DFT results

crystal  case  method  common logarithm of the rate constant of the forward reaction in s⁻¹ per site, at 200 °C and unit coverages  common logarithm of the rate constant of the forward reaction in s⁻¹ per site, at 300 °C and unit coverages  common logarithm of the rate constant of the forward reaction in s⁻¹ per site, at 400 °C and unit coverages  base-10 logarithm of the per-site reverse rate constant in s⁻¹ at 300 °C and unit coverages
the reaction HI* + O* → OH* + I* on Ru(0001) precovered with 11.8 O per nm²  1.02 nm² cell  harmonic transition-state theory on RPBE//rev-vdW-DF2  9.2  9.7  10.1  1.1